Benchmark for LiTl2FeF6 (Fm-3m)

Lattice constant a. Measurements give 8.329 Å (cubic elpasolite, high-pressure form). Calculations give 8.238 Å with r2SCAN, 8.345 Å with HSE06 and 8.391 Å with PBE+U.